Within PBEsol, a Li-on-Hg substitution in tetragonal AgHg2InTe4 (space group I-42m, no. 121) (substitution level 1/8) (remark: doubtful) is found to have an energy of substitution of -0.78 eV. Within PBEsol, hexagonal Mg3RhAl3Si2 (space group P-62m, no. 189) is found to have a lowest q = 0 optical phonon frequency ν_opt (minus sign if imaginary) of 156.5 cm^-1. A (100) slab of tetragonal AgCu4Al2 (space group I4/mmm, no. 139) (thickness t = 7.5 Å) was studied in r2SCAN+D3(BJ)-ATM, where its density of states within about 0.2 eV of the Fermi energy equals 0.285 states/eV per atom. Within r2SCAN, a (100) slab of tetragonal Sc2Mn2CSi2 (space group I4/mmm, no. 139) (thickness t = 9.4 Å) is found to have a magnetic moment per atom of 0.49 μ_B/atom. An Ir-on-Sn substitution in alpha-SnS (substitution level 1/16) was studied in PBEsol (remark: doubtful: the moment doesn't fit the electron count, so bands are partly filled on this k-mesh), where its M_tot per cell equals 0.525 μB and its highest spin moment of any atom equals 0.131 μB. Within rev-vdW-DF2, triclinic Ge4TeS3Se4 (space group P1, no. 1) is found to have an electron effective mass of 0.50 mₑ. Neutral interstitial N in rhombohedral BaSrRhGe (space group R3m, no. 160) (28-atom supercell) was studied in r2SCAN+SOC, where its density of states within about 0.4 eV of the Fermi energy equals 0.859 states/eV per atom. Within HSE06, triclinic Sn3Ge6Si14P (space group P1, no. 1) (closely spaced impurity pair) is found to have a calculated largest spacing between adjacent energy levels near the Fermi level of 0.366 eV and a calculated HOMO-LUMO energy gap ΔE_HL of 0.366 eV.